Simulation summary

FePd3Au [Cmcm], on the lattice of FePd3Cu by HISS (remark: doubtful: it relaxed to a cell whose proportions differ from the given one's by over 8%) → magnetic moment per atom 0.78 μB/atom